Computed values

H2 adsorbed on Mo(110) precovered with 12.5 NH per nm², 1.12 nm² cell; RPBE//rev-vdW-DF2 (remark: the same calculation in rev-vdW-DF2 missed its lab check on clean surfaces; it may split as it lands; it binds differently on the clean surface); adsorption energy difference from the bare surface (positive if weaker) 0.22 eV
I adatom on Si-precovered (11.8 per nm²), Si-terminated TaSi2(10-12), slab area 1.53 × 10⁻¹⁴ cm² per cell; rev-vdW-DF2 (remark: this method missed its lab check on clean surfaces; the surface itself rearranges); adsorption energy difference from the bare surface (positive if weaker) 0.13 eV